amorphous indium-zinc oxide (2:1 In:Zn), In atom (bonded to 5 O; 3.16 Å from the defect) at interstitial H (charge +1; as a hydroxyl; nearest metals Zn at 2.3 Å, In at 2.6 Å, In at 2.7 Å, In at 2.8 Å and In at 3.0 Å) by LAK on r2SCAN geometries (remark: such values missed their lab check, which had only other elements; a learned potential made the glass) -> ¹¹⁵In nuclear quadrupole coupling constant (C_Q) 179 MHz
non-crystalline In–Ga–Zn oxide with [In]:[Ga]:[Zn] = 3:1:1, In atom (bonded to 6 O; 3.05 Å from the defect) at an O vacancy holding one H (charge -1; as H on metal; the missing O was bonded to 3 In and 1 Ga; nearest metals Ga at 1.6 Å, In at 1.8 Å, In at 2.3 Å, In at 2.7 Å and In at 3.4 Å) by HSE06 on r2SCAN geometries (remark: such values missed their lab check, which had only other elements; a learned potential made the glass; metals trap two of the electrons, and in HSE06 such forms are almost never as stable as charge +1) -> ¹¹⁵In nuclear quadrupole coupling constant (C_Q) -365 MHz
amorphous In2O3, In atom (bonded to 6 O at 2.10 to 2.24 Å), defect-free, quenched sample 7 by LAK on r2SCAN geometries (remark: such values missed their lab check, which had only other elements; a learned potential made the glass) -> ¹¹⁵In nuclear quadrupole coupling constant (C_Q) -132 MHz
amorphous In-Ga oxide (In:Ga = 1:1), In atom (bonded to 6 O at 2.03 to 2.30 Å), defect-free, quenched sample 6 by LAK on r2SCAN geometries (remark: such values missed their lab check, which had only other elements; a learned potential made the glass) -> ¹¹⁵In nuclear quadrupole coupling constant (C_Q) -240 MHz
amorphous In-Ga-Zn oxide (In:Ga:Zn = 5:1:3), In atom (bonded to 5 O at 2.05 to 2.26 Å), defect-free, quenched sample 5 by LAK on r2SCAN geometries (remark: such values missed their lab check, which had only other elements; a learned potential made the glass) -> ¹¹⁵In nuclear quadrupole coupling constant (C_Q) 130 MHz
amorphous indium-gallium oxide (2:1 In:Ga), In atom (neighbours O at 2.04, 2.15, 2.25, 2.25 and 2.44 Å; H at 1.77 Å; nearest metal Ga at 3.29 Å; 1.77 Å from the defect) at interstitial H (charge -1; as H on metal; nearest metals In at 1.8 Å, Ga at 2.5 Å, Ga at 2.8 Å, Ga at 2.9 Å and Ga at 3.0 Å) by LAK on r2SCAN geometries (remark: such values missed their lab check, which had only other elements; a learned potential made the glass; usually not the lowest form at this charge; includes a lasting rearrangement of the glass) -> ¹¹⁵In nuclear quadrupole coupling constant (C_Q) -444 MHz, EFG tensor asymmetry 0.60
amorphous In-Ga-Zn oxide (In:Ga:Zn = 10:1:1), In atom (bonded to 6 O at 2.09 to 2.31 Å) (the lower in coupling of 2 such), defect-free, quenched sample 5 by r2SCAN with semicore states (remark: such values missed their lab check, which had only other elements; a learned potential made the glass) -> ¹¹⁵In nuclear quadrupole coupling constant (C_Q) -179 MHz
non-crystalline In–Ga–Zn oxide with [In]:[Ga]:[Zn] = 2:1:1, In atom (bonded to 5 O; to 6 O without the defect; 2.31 Å from the defect) at an O vacancy holding one H (charge +1; as H on metal; the missing O was bonded to 3 In; nearest metals In at 1.9 Å, In at 2.1 Å, In at 2.3 Å, In at 3.1 Å and Ga at 3.3 Å) by LAK on r2SCAN geometries (remark: such values missed their lab check, which had only other elements; a learned potential made the glass) -> ¹¹⁵In nuclear quadrupole coupling constant (C_Q) 221 MHz
amorphous indium-zinc oxide (5:1 In:Zn), In atom (bonded to 5 O; 2.57 Å from the defect) at an O vacancy (charge +2; the missing O was bonded to 3 In and 1 Zn; nearest metals Zn at 2.1 Å, In at 2.4 Å, In at 2.5 Å, In at 2.6 Å and In at 3.1 Å) by HSE06 on r2SCAN geometries (remark: such values missed their lab check, which had only other elements; a learned potential made the glass; the sign means little, as η is near 1) -> ¹¹⁵In nuclear quadrupole coupling constant (C_Q) 177 MHz
amorphous indium-gallium oxide (3:1 In:Ga), In atom (bonded to 7 O at 2.09 to 2.35 Å), defect-free, quenched sample 6 by r2SCAN with semicore states (remark: such values missed their lab check, which had only other elements; a learned potential made the glass) -> ¹¹⁵In nuclear quadrupole coupling constant (C_Q) -202 MHz
non-crystalline In–Ga–Zn oxide with [In]:[Ga]:[Zn] = 4:1:1, In atom (bonded to 6 O; 3.80 Å from the defect) at an O vacancy (charge 0; the missing O was bonded to 2 In, 1 Ga and 1 Zn; nearest metals Zn at 1.7 Å, Ga at 1.7 Å, In at 2.4 Å, In at 2.4 Å and Ga at 3.3 Å) by r²SCAN (remark: such values missed their lab check, which had only other elements; a learned potential made the glass) -> ¹¹⁵In nuclear quadrupole coupling constant (C_Q) -183 MHz, EFG tensor asymmetry 0.07
amorphous In-Zn oxide (In:Zn = 1:1), In atom (bonded to 6 O; 2.64 Å from the defect) at interstitial H (charge +1; as a hydroxyl; nearest metals Zn at 2.5 Å, Zn at 2.6 Å, Zn at 2.6 Å, In at 2.6 Å and In at 2.8 Å) by LAK on r2SCAN geometries (remark: such values missed their lab check, which had only other elements; a learned potential made the glass) -> ¹¹⁵In nuclear quadrupole coupling constant (C_Q) -266 MHz
non-crystalline In–Ga–Zn oxide with [In]:[Ga]:[Zn] = 3:2:1, In atom (bonded to 5 O at 2.07 to 2.30 Å), defect-free, quenched sample 6 by LAK on r2SCAN geometries (remark: such values missed their lab check, which had only other elements; a learned potential made the glass) -> ¹¹⁵In nuclear quadrupole coupling constant (C_Q) 226 MHz
amorphous indium-zinc oxide (1:2 In:Zn), In atom (bonded to 4 O; 3.68 Å from the defect) at an O vacancy holding one H (charge +1; as H on metal; the missing O was bonded to 1 In and 3 Zn; nearest metals Zn at 1.7 Å, In at 1.9 Å, Zn at 2.2 Å, Zn at 2.7 Å and In at 3.3 Å) by LAK on r2SCAN geometries (remark: such values missed their lab check, which had only other elements; a learned potential made the glass; the sign means little, as η is near 1) -> ¹¹⁵In nuclear quadrupole coupling constant (C_Q) 169 MHz
InGaZnO4 in the amorphous state, In atom (neighbours O at 2.08, 2.10, 2.12, 2.18 and 2.23 Å; nearest metal Ga at 2.98 Å; 2.53 Å from the defect) at an O vacancy (charge +2; the missing O was bonded to 1 In, 1 Ga and 2 Zn; nearest metals Zn at 1.9 Å, Ga at 2.0 Å, Zn at 2.4 Å, In at 2.5 Å and Ga at 3.2 Å) by LAK on r2SCAN geometries (remark: such values missed their lab check, which had only other elements; a learned potential made the glass) -> ¹¹⁵In nuclear quadrupole coupling constant (C_Q) 217 MHz, EFG tensor asymmetry 0.64
non-crystalline In–Ga–Zn oxide with [In]:[Ga]:[Zn] = 1:1:4, In atom (bonded to 5 O; 3.81 Å from the defect) at an O vacancy holding one H (charge +1; as H on metal; the missing O was bonded to 1 In and 3 Zn; nearest metals Zn at 1.8 Å, Zn at 1.8 Å, Zn at 2.0 Å, In at 2.4 Å and Ga at 3.6 Å) by HSE06 on r2SCAN geometries (remark: such values missed their lab check, which had only other elements; a learned potential made the glass) -> ¹¹⁵In nuclear quadrupole coupling constant (C_Q) 246 MHz